First-principles data

compound; symmetry; method; formation energy per atom [eV/atom]
orthorhombic Cs1 H2 Pd1; Cmcm, No. 63; r2SCAN; -0.3